Computed values

Calculations on Co3Ni3Cu2 (Pmn21) (+2.25% shear strain between [010] and [100]) with MACE-MPA-0 (machine-learned potential) yield an energy relative to the unstrained cell of 1.153 meV/atom and a shear stress of 1.468 GPa. Calculations on GaAuNa<sub>2</sub>F<sub>6</sub> (C2/m) (+1% (100) biaxial strain) with PBEsol yield an energy relative to the unstrained cell of 0.109 meV/atom and a mean in-plane stress, positive in tension of 0.453 GPa. With LDA, we obtain for CrFe5Al2 (I4/mmm) (+1.2% uniaxial strain along [001]) an energy relative to the unstrained cell of 0.738 meV/atom and a uniaxial stress, positive in tension of 1.711 GPa. Calculations on MnP-type rhodium monoarsenide (uniaxial [001] strain of +1.6%) with PET-OMAD-S (machine-learned potential) yield an energy relative to the unstrained cell of 1.697 meV/atom and a uniaxial stress, positive in tension of 2.237 GPa. Calculations on CaSn2Bi2 (R-3m) (-3% biaxial strain in the (10-10) plane, other dimensions held) with PET-OMAD-S (machine-learned potential) yield an energy relative to the unstrained cell of 16.39 meV/atom and a mean in-plane stress, positive in tension of -3.001 GPa. With PET-MAD-S 1.6 (machine-learned potential), we obtain for zircon-type lutetium orthovanadate (I4<sub>1</sub>/amd) (+3% (001) biaxial strain) an energy relative to the unstrained cell of 16.99 meV/atom and a mean in-plane stress, positive in tension of 6.593 GPa. Calculations on Bi<sub>2</sub>UO<sub>6</sub> (P-3m1) (+3% (0001) biaxial strain, out-of-plane dimension fixed) with SevenNet-0+D3(BJ) (machine-learned potential) yield an energy relative to the unstrained cell of 25.70 meV/atom and a mean in-plane stress, positive in tension of 9.118 GPa. Calculations on antiperovskite SnBa<sub>3</sub>O (uniaxial [001] strain of +1.5%) with r2SCAN yield an energy relative to the unstrained cell of 1.153 meV/atom and a uniaxial stress, positive in tension of 0.872 GPa. Calculations on ilmenite-type magnesium metagermanate (R-3) (uniaxial [1-100] strain of -1%) with PBEsol yield an energy relative to the unstrained cell of 0.960 meV/atom and a uniaxial stress, positive in tension of -2.918 GPa. With BLYP+D3(BJ), we obtain for cubic perovskite strontium stannate (+3% (111) biaxial strain, out-of-plane dimension fixed) an energy relative to the unstrained cell of 23.69 meV/atom and a mean in-plane stress, positive in tension of 8.348 GPa. With MACE-MPA-0 (machine-learned potential), we obtain for RuKO<sub>3</sub> (R-3) (+1.5% (0001) biaxial strain) an energy relative to the unstrained cell of 4.631 meV/atom and a mean in-plane stress, positive in tension of 3.194 GPa. Calculations on TiUCsTe<sub>5</sub> (Pmma) (+2.4% (001) biaxial strain) with r2SCAN (remark: doubtful) yield an energy relative to the unstrained cell of 5.816 meV/atom. With MEAM (force field), we obtain for Cu<sub>3</sub>Pt (P4/nmm) (-1.2% (001) biaxial strain) an energy relative to the unstrained cell of 2.054 meV/atom and a mean in-plane stress, positive in tension of -2.192 GPa. With PET-OMAD-S (machine-learned potential), we obtain for RuMoNb<sub>6</sub> (I4/mmm) (+2.4% shear deformation between [110] and [001]) an energy relative to the unstrained cell of 1.305 meV/atom and a shear stress of 1.045 GPa. Calculations on Zr<sub>2</sub>HfSe<sub>6</sub> (P-31c) (+2% (0001) biaxial strain) with rev-vdW-DF2 yield an energy relative to the unstrained cell of 7.720 meV/atom and a mean in-plane stress, positive in tension of 2.441 GPa. With PET-OMat-S (machine-learned potential), we obtain for Ni<sub>4</sub>PdCoPt<sub>2</sub>Si<sub>4</sub> (Amm2) (+1% (001) biaxial strain) an energy relative to the unstrained cell of 2.225 meV/atom and a mean in-plane stress, positive in tension of 2.812 GPa.